Crystal; Space group; Case; Theory; Remark; Result
Al1 B2 P3; P3m1, trigonal; uniaxial [0001] strain of -0.75%; PET-OMat-S (machine-learned potential); -; "strain-induced change in total energy 0.695 meV per atom; axial stress under uniaxial loading (tensile positive) -2.023 GPa"
Au3 Zr2; P4/nmm, tetragonal; -; r²SCAN+SOC; -; near-Fermi-level density of states (DOS, window half-width ≈ 0.2 eV) 0.407 states/eV per atom
Co1 Ga1 Sn1; F-43m, cubic; -; DFT-PBEsol; -; bulk elastic modulus 121 GPa
BaSrMgMoO6; F-43m; -; LDA+U; -; "mean high-frequency relative permittivity 4.754; directionally averaged long-wavelength refractive index 2.180; birefringence (n_e − n_o) 0.000"
V5Mo; P-3m1; +2.4% biaxial strain in the (0001) plane; HISS; doubtful: it relaxed to a cell whose proportions differ from the given one's by over 8%; theoretical VBM–CBM gap 0.00 eV
Mg1 Pb2 Sn1 Te4; C2/m, monoclinic; at p = 3 GPa; optB88-vdW; -; theoretical VBM–CBM gap 0.39 eV
Ba1 In2 O4; I4_1/amd, tetragonal; -; DFT-PBEsol; -; "G_Hill 24.14 GPa; Hill Young's modulus E_H 67.79 GPa; isotropic Poisson ratio (VRH) 0.404; polycrystalline longitudinal sound velocity 4.833 km/s; transverse sound velocity v_t of the polycrystalline aggregate 1.941 km/s"
Ge1 S1 Sc2 Te3; R3m, rhombohedral; biaxial ε_∥ = -1%, (0001) plane; r²SCAN+rVV10; -; theoretical VBM–CBM gap 0.00 eV
Al8 La1 Mg3; P3m1, trigonal; -; MACE-MPA-0 (machine-learned potential); -; "G_Hill 23.24 GPa; Hill Young's modulus E_H 62.17 GPa; stiffness matrix element C11 90.34 GPa; stiffness matrix element C12 48.24 GPa; stiffness matrix element C13 47.09 GPa; stiffness matrix element C33 110.7 GPa"
Sr4As2ClBr; P2/m; -; PET-MAD-S 1.6 (machine-learned potential); -; "G_Hill 20.62 GPa; Hill Young's modulus E_H 50.43 GPa; isotropic Poisson ratio (VRH) 0.223; polycrystalline longitudinal sound velocity 3.815 km/s; transverse sound velocity v_t of the polycrystalline aggregate 2.279 km/s; Debye temperature from elastic wave velocities 236.1 K"
C3 Ta2 V1; P4/nmm, tetragonal; -; DFT-PBEsol; -; ΔH_f -0.59 eV atom⁻¹
CdHg2Zn2Se5; R3m; -; DFT-r2SCAN; -; "density 6.492 g/cm^3; mean distance to the closest neighbouring atom 2.551 Å; a-axis lattice constant 4.198 Å; cell length c 52.25 Å; average distance from the Se site to its 4 nearest neighbors 2.588 Å"
ordered Mg0.5Zn0.5O; R3m, rhombohedral; biaxial ε_∥ = -2%, (0001) plane; WC; doubtful; hole effective mass (harmonic mean over directions) 0.725 m0
As1 Cu1 In2 Se2; I-4m2, tetragonal; -; DFT-PBEsol; -; atomic volume 25.4 Å³/atom
O3 Sr1; Aea2, orthorhombic; -; TASK; -; hole effective mass (harmonic mean over directions) 2.198 m0
KBiO2; C2/c; -; DFT-r2SCAN; -; "shortest center-to-vertex distance in the Bi coordination polyhedron 2.086 Å; maximum first-shell bond length around bismuth 2.340 Å"
Ni6 Ta1 V1; Cmmm, orthorhombic; -; DFT-r2SCAN; -; "a-axis lattice constant 5.020 Å; b 7.262 Å; cell length c 5.028 Å; density 10.58 g/cm^3; mean distance to the closest neighbouring atom 2.477 Å"
ZnTi; P4/nmm; -; DFT (LDA); -; atomic volume 14.5 Å³/atom
geversite (PtSb2); -; under biaxial strain of -2.25% in the (001) plane, other dimensions fixed; rev-vdW-DF2; -; "near-Fermi-level density of states (DOS, window half-width ≈ 0.4 eV) 0.176 states/eV per atom; strain-induced change in total energy 21.31 meV per atom; average in-plane stress (σ_xx + σ_yy)/2 (tensile > 0) -6.966 GPa"
PdCu; R-3m; on the lattice of PdAg; r²SCAN+D3(BJ)-ATM; -; "ρλ figure of merit for basal-plane transport 7.953 10⁻¹⁶ Ω m²; ρ × λ parallel to the c axis 12.45 10⁻¹⁶ Ω m²"
Fe1 S1; P6_3/mmc, hexagonal; -; HSEsol; -; minimum optical phonon frequency ω_min at the Γ point (imaginary modes negative) 158.1 cm⁻¹
O18 Se7 Te1; R3, rhombohedral; -; rVV10; -; "ω_max(Γ) of the simulation cell 780.9 cm⁻¹; energy of mixing ΔE_mix (reference states: Te4O9 and Se4O9, both in space group R-3) -34.79 meV per atom"
F8 Sr1 Y2; C2/m, monoclinic; uniaxial [001] strain of -1.5%; DFT-r2SCAN; -; "strain-induced change in total energy 1.337 meV per atom; axial stress under uniaxial loading (tensile positive) -2.183 GPa"
Mg1 Pb3 S5 Sn1; R3m, rhombohedral; uniaxial [0001] strain of -2.4%; PET-OMAD-S (machine-learned potential); without LO-TO splitting; highest-frequency Γ mode without LO–TO splitting 277 cm⁻¹